Li2BiNbO6 [R3, #146] (biaxially strained by -0.5% in the (0001) plane) was studied in PBE0@PBE, where its calculated band gap equals 3.82 eV.

La2MoN2O2 [P-6m2, #187] (P = 6 GPa) was studied in GGA-PBEsol, where its calculated band gap equals 0.00 eV.